r2SCAN gives Ta₂PbO₆ in P4/mmm (+2.25% strain applied along the [001] axis) a mean electronic dielectric constant ε∞ of 5.502, a n∞ (orientational average) of 2.346 and an optical birefringence (extraordinary minus ordinary) of -0.082. EV93 predicts that RbH2I in Pmmn (on the lattice of CsH2I) has a mean electronic dielectric constant ε∞ of 2.427 and a n∞ (orientational average) of 1.558. PBEsol gives In₃Sc₂YS₆ in C2/m (remark: doubtful) a mean electronic dielectric constant ε∞ of 10.69 and a n∞ (orientational average) of 3.270. r2SCAN gives PtSiS in Pca2₁ a mean electronic dielectric constant ε∞ of 13.57 and a n∞ (orientational average) of 3.683. PBEsol predicts that Al₅GaN₅Sb in R3 (remark: doubtful) has a mean electronic dielectric constant ε∞ of 7.489 and a n∞ (orientational average) of 2.737. r2SCAN+D3(BJ)-ATM predicts that BiNbO4 in P-1 has a mean electronic dielectric constant ε∞ of 5.738 and a n∞ (orientational average) of 2.396. In experiments on BaO (Fm-3m) at ambient pressure, the electronic permittivity is 3.9 (square of refractive index) and the refractive index is 1.98 (at 589.3 nm, 293 K). r2SCAN predicts that rock-salt BaO in Fm3̄m (at p = 2 GPa) has a mean electronic dielectric constant ε∞ of 3.901, a n∞ (orientational average) of 1.975 and an optical birefringence (extraordinary minus ordinary) of 0.000. PBEsol predicts that AgInGeTe4 in I-4 (remark: doubtful) has a mean electronic dielectric constant ε∞ of 12.80 and a n∞ (orientational average) of 3.578. PBEsol gives Rb3ScAl2Sb3H3 in R3 a mean electronic dielectric constant ε∞ of 6.954 and a n∞ (orientational average) of 2.637. PBEsol gives AuKS₂ in Pmmm (remark: doubtful) a mean electronic dielectric constant ε∞ of 6.313, a mean phonon thermal conductivity κph at a temperature of 300 K of 2.367 W/mK, a directionally averaged lattice thermal conductivity at 300 K without isotope scattering of 2.389 W/mK and a n∞ (orientational average) of 2.513. r2SCAN predicts that Ga₃AlS₂Te₄ in P1 has a mean electronic dielectric constant ε∞ of 7.224 and a n∞ (orientational average) of 2.688. PBEsol predicts that ZnCu₂I₂Cl₂ in Cmm2 has a mean electronic dielectric constant ε∞ of 5.044 and a n∞ (orientational average) of 2.246.